{"compound": "Cu1 Ni6 Ta1", "space_group": "P-6m2", "method": "r²SCAN", "mean atoms-in-molecules (AIM) basin volume for Ta [Å^3]": 12.4, "mean atoms-in-molecules (AIM) basin volume for Ni [Å^3]": 11.3, "mean atoms-in-molecules (AIM) basin volume for Cu [Å^3]": 10.7}
{"compound": "V2MnCoIr2Ga2", "space_group": "P-4m2", "method": "r²SCAN", "mean atoms-in-molecules (AIM) basin volume for V [Å^3]": 9.6, "mean atoms-in-molecules (AIM) basin volume for Mn [Å^3]": 11.4, "mean atoms-in-molecules (AIM) basin volume for Co [Å^3]": 12.0, "mean atoms-in-molecules (AIM) basin volume for Ir [Å^3]": 20.4, "mean atoms-in-molecules (AIM) basin volume for Ga [Å^3]": 11.6}
{"compound": "Ac1 Ag1 O1 S1", "space_group": "P4/nmm", "method": "r²SCAN", "Bader partial charge averaged over Ag sites [e]": 0.31, "Bader partial charge averaged over Ac sites [e]": 2.20, "Bader partial charge averaged over O sites [e]": -1.44, "Bader partial charge averaged over S sites [e]": -1.07}
{"compound": "In2 Ni4 Y3", "space_group": "C2/m", "method": "r²SCAN", "bulk modulus K [GPa]": 93}